First-principles data

B2 Cs1 O6 Ta1 (R-3m) by HSE => magnetic moment per atom 0.00 μB/atom
Al1 Au1 Mg1 (F-43m) by GGA-PBE => calculated density 6.77 g/cm³, decomposition energy ΔE_d (compound minus competing phases) 75 meV per atom, cohesive energy 3.09 eV/atom, total density of states (TDOS) at E_F 0.41 per eV per atom
I2 La2 O8 (Pc) by r2SCAN+rVV10 => formation enthalpy -1.88 eV/atom
Bi1 I2 O2 Sb1 (P4mm) by r2SCAN+rVV10, averaged at 300 K => average hole effective mass 0.85 m0
Ge2 Mo5 Ni1 (I4/mcm), compare: mixture by GGA-PBEsol => V_PBEsol 14.30 Å^3/atom, PBEsol formation energy -0.144 eV/atom
As2 Li4 Sr1 (R-3m) by r2SCAN+rVV10 => volume 19.0 Å^3/atom
Al1 Re1 Si1 (Pnma) by r²SCAN => magnetic moment per atom 0.00 μB/atom
Tl2SnCl6 (thallium hexachlorostannate) (Fm-3m) by r2SCAN+rVV10 => lowest optical phonon frequency ω_opt(Γ) 17 cm⁻¹, highest zone-centre phonon wavenumber with the longitudinal-optical (LO) correction 332 cm⁻¹, Pekar factor 1/ε_∞ − 1/ε_0 0.212
CsIrAs (P4/nmm) by r2SCAN+rVV10 => volume 33.1 Å^3/atom
As4 Ca3 Ga2 (C2/c) by r2SCAN+rVV10 => formation enthalpy -1.03 eV/atom
O3 Sn1 Th1 (P4/nmm) by r2SCAN+rVV10 => lowest optic-mode frequency ω_opt,min 61 cm⁻¹, highest zone-centre phonon wavenumber with the longitudinal-optical (LO) correction 590 cm⁻¹, combined spectral width of the hyperbolic regions 109 cm⁻¹
Cu1 Li1 Sn1 (F-43m), wavelength: 633, thickness: 10 by GGA-PBEsol => b* 20, CIELAB chroma C*_ab 21, integrated solar absorptance A_sol of an optically flat surface 17 %, visible light transmittance of a film 10 nm thick 60 %, spectral width of the hyperbolic region 0.00 eV, difference in %R between polarizations (λ = 633 nm) 0 points